Computed values

Formula & Space group & Functional & Result \\
\hline
YCu$_5$In$_7$ & Imm2, #44 & r2SCAN & interband contribution to ε$_2$ at 0.5 eV 89; interband contribution to ε$_2$ at 0.75 eV 38; interband contribution to ε$_2$ at 1 eV 30; interband contribution to ε$_2$ at 1.25 eV 41; interband contribution to ε$_2$ at 1.5 eV 48; interband contribution to ε$_2$ at 2 eV 37 \\
La$_{10}$Sn$_3$Bi$_3$ & P$\bar{6}$2m, #189 & r2SCAN & ħω_p 1.82 eV; v$_F$,rms 2.71 ×10⁵ m/s; product of electrical resistivity ρ and carrier mean free path λ 50.1 ×10⁻¹⁶ Ω m²; lowest free-carrier plasma energy 1.50 eV; largest principal value of ω$_p$ 2.33 eV; ρ × λ (best axis) 35.6 ×10⁻¹⁶ Ω m² \\